Compound, Space group, System, Functional, Remark, Result
bromellite (beryllium oxide), -, "P_O defect, charge -1", r2SCAN + T-matrix, not checked against measurements; the defect's scattering is probably a little low; a charged defect's resonance can depend on the cell's size; the change in the bonds probably reaches beyond the atoms calculated, "f_res,min from the phonon scattering phase shifts, sharp or broad resonance 7.7 THz"
the aqueous cleavage of the Ge-O bond of Ge(GeH3)2(OH)-OGeH3 (a cluster model of germanium's native oxide) by water, -, "3 further explicit waters, in pure water, direct path with no adduct", ωB97M-V/SMD//B3LYP-D4, this method missed its lab check; the change with temperature is unreliable, Gibbs free energy barrier at 80 °C (largest rise from the reactants or any preceding minimum) 105.3 kJ/mol; log10 of the per-bond transition state theory rate in s⁻¹ at 80 °C in pure H2O -2.7; Gibbs free energy barrier at 160 °C (largest rise from the reactants or any preceding minimum) 120.9 kJ/mol; log10 of the per-bond transition state theory rate in s⁻¹ at 160 °C in pure H2O -1.6
formation of MoO(CH2CHCHCH2)2 and N2 from Mo(CH2CHCHCH2)2 and N2O by gas-phase O-atom transfer, -, -, PW6B95-D3(BJ)//ωB97X-D3(BJ), the same calculation in ωB97M-V missed its lab check on transition metals' reaction enthalpies, ΔH of reaction at 298 K -390.7 kJ/mol
the aqueous cleavage of the W-O bond of WO2(OH)-OWO2OH (a cluster model of WO3) by HF, -, "3 further explicit waters, etchant at 1 mol/L, a path on which the metal first binds the new group", r2SCAN-D4/SMD//B3LYP-D4, "this method missed its lab check; includes the metal's uptake of water; the metal may hold too few waters; forms with a further bridge, which can be much lower, were left out", "G(reactant complex) − G(separated reactants) at 25 °C -26.6 kJ/mol; ΔG(INT1) at 25 °C relative to separated reactants (scissile bond intact, incoming non-water ligand coordinated to the metal) -64.4 kJ/mol; ΔG‡(TS2, H transfer) measured from the separated reactants at 25 °C -19.6 kJ/mol; Gibbs free energy change at 25 °C from the separated reactants to the second intermediate, with the bond intact and a new non-water ligand on the metal center -38.3 kJ/mol; TS3 free energy vs. free reactants (W-O bond rupture, 25 °C) -19.2 kJ/mol"
the reactant complex of the gas-phase protolysis MoCl3F2 + HF → MoCl2F3 + HCl, -, doublet, ωB97X-D3(BJ), -, Mo–Cl distance (bond broken in the reaction) 2.34 Å; Mo-Cl Mayer bond order (bond broken by the reaction) 0.98; H–F distance (bond broken in the reaction) 0.95 Å; H-F Mayer bond order (bond broken by the reaction) 0.89; r(Mo–F) for the bond made in the reaction 2.40 Å; Mayer bond order of the new Mo–F bond made by the reaction 0.23
the reaction SiH2Cl2* → SiHCl2* + H* on Si-terminated CoSi2(111) precovered with 3.4 acac per nm², -, "1.49 nm² cell, acac: acetylacetonate", harmonic transition-state theory on rev-vdW-DF2, "this method missed its lab check on clean surfaces' barriers; the surface itself rearranges; the layer rearranges into a lower form than its reference; an adsorbed state may be short-lived; the layer has a lower arrangement that the search missed; counts from the reactant's rearranged layer; the top may be too high, as its layer is in a higher form than the reactant's", log10 k_f(200 °C) in s⁻¹ 2.3; log10 k_f(300 °C) in s⁻¹ 4.1; log10 k_f(400 °C) in s⁻¹ 5.3
interstitial Ir atom in amorphous SiOC with 9% C and no H, -, "charge 0, mean over cells' lowest sites", r²SCAN, the glass is a bond-switching model, Ir Bader charge -0.60 e; net spin magnetization 1 Bohr magnetons
aluminum arsenide, F-43m, "interstitial Cu atom at the As-type core of a perfect 60-degree dislocation, Burgers vector 1/2⟨110⟩, line along ⟨110⟩, glide plane (111), core structure: glide set, with a 5/7 ring and a single period, one defect per 16.1 Å of line", HSE06 on r2SCAN geometries, "the same calculation in r2SCAN missed its lab check in Si; includes the potential of a charged line, which depends on the cell", "E_b to the dislocation (E_b > 0 attractive), E_F − E_VBM = 0.65 eV 1.14 eV; E_b to the dislocation (E_b > 0 attractive), E_F − E_VBM = 1.65 eV 1.32 eV"
neutral Si–O bond hydrolysis in Si(OSiH3)F2–OSiH3 (SiO2 cluster model) in water, -, "2 further explicit waters, in pure water, associative path", DLPNO-CCSD(T)/CBS//B3LYP-D4 plus ωB97M-V/SMD solvation, this method missed its lab check, ΔG of the product complex vs. separated reactants (25 °C) 36.7 kJ/mol
zirconium carbide, Fm-3m, "vacancy-mediated migration of iridium, on Zr's site, paired with a vacancy of Zr, rich limits set by the pure elements or spontaneous vacancies, ignoring other compounds", PBEsol on r2SCAN geometries, the same calculation in r2SCAN missed its lab check; a lower path may be missing; diffusion in real samples may be far faster, diffusion activation energy at the equilibrium vacancy concentration under Zr-rich conditions 10.49 eV; diffusion activation energy at the equilibrium vacancy concentration under C-rich conditions 9.53 eV
Co(0001)-supported Nb4 cluster, -, lowest heaped or upright form, RPBE, -, "minimum Nb–Nb distance within the cluster 2.50 Å; nearest-neighbor distance to a surface Co atom 2.43 Å; Bader net charge on the supported cluster (positive = electron-deficient) 1.55 e; Hirshfeld-partitioned net spin moment on the supported cluster 0.2 Bohr magnetons; metal–support adhesion energy of the whole cluster, with the free cluster held in its adsorbed shape (positive if bound) 9.48 eV"
amorphous In-Zn-O with In:Zn = 2:1, -, "O atom (bonded to 2 In and 2 Zn; 3.13 Å from the defect) at an O vacancy holding one H (charge +1; as H on metal; the missing O was bonded to 3 In and 1 Zn; nearest metals In at 2.1 Å, Zn at 2.4 Å, In at 2.6 Å, In at 2.7 Å and In at 3.0 Å)", r²SCAN, "not checked against measurements; a learned potential made the glass; includes a lasting rearrangement of the glass; without the cell's charged background, about 0.2 eV higher per unit of positive charge; with the core hole its sign may differ", "ΔE_B(O 1s, initial state) with respect to the pristine-film O average 0.24 eV; ΔE_B(O 1s, initial state) with respect to the same site in the defect-free cell 0.03 eV"
"a 6-atom Pt cluster on W(110), with half a layer of O in threefold hollows (2×1)", -, unreacted with the surface, RPBE, "the same calculation in r2SCAN+rVV10 missed its lab check; a larger cell may hold a lower, longer shape; rests on an intact structure that is metastable against reacting with the surface; the flat form isn't level", energy difference between heaped or upright and flat-lying structures (former minus latter) -0.15 eV
amorphous Ga-Zn-O with Ga:Zn = 2:1, -, "O atom (bonded to 3 Ga at 1.84 to 2.02 Å), defect-free, quenched sample 7", r²SCAN, such values missed their lab check; a learned potential made the glass, ¹⁷O quadrupole coupling C_Q (eQV_zz/h) 5.71 MHz; electric field gradient asymmetry parameter 0.40
"InGaZnO4 (amorphous, 6.9 surface OH per nm²)", -, "C atom (in CH3Ga; bonded to 3 H and Ga) of the adsorbed product of the step O-H* + O-GaMe2* → (O)2GaMe* + CH4 (earlier: GaMe3 binds at O-H and loses Me as CH4), coverage 0.86 per nm²", HSE06 ΔSCF on r2SCAN+rVV10 geometries, "not checked against measurements; one small patch, and a learned potential made the glass; the surface is metastable, as it has a lower form; the product may have lower forms", C 1s core-level shift (CLS) referenced to C with 3 H and one Ga as bonded neighbors in the free TMGa molecule -0.90 eV
Ni2Si, Pnma, "Hf migration by the vacancy mechanism, on Ni's site, paired with a vacancy of Ni, axes b < a < c", PBEsol on r2SCAN geometries, not checked against measurements; activation energies built on it missed their lab check, "E_m along [100] 1.93 eV; upper bound on E_m for in-plane migration in (001) 1.98 eV; upper limit on the migration energy for diffusion in all three dimensions 2.14 eV; highest saddle-point energy for solute jumps, relative to the most stable solute–vacancy pair 1.87 eV"